Simulation summary

amorphous InGaZnO4 of low density (5.24 g/cm³), Zn atom (neighbours O at 1.88, 1.89 and 1.91 Å; nearest metal Ga at 3.02 Å; 2.06 Å from the defect) at an O vacancy (charge +1; the missing O was bonded to 2 Ga and 1 Zn; nearest metals Ga at 1.8 Å, Zn at 2.1 Å, Ga at 2.5 Å, In at 3.4 Å and In at 3.7 Å) / DFT (r2SCAN) (remark: a learned potential made the glass; this form is never the stable one in HSE06) / s-projected atomic spin population (PAW sphere) 0.001 electrons / l = 1 projected spin population in the atom's PAW augmentation sphere 0.009 electrons / d component of the site-projected spin magnetisation (PAW sphere) 0.015 electrons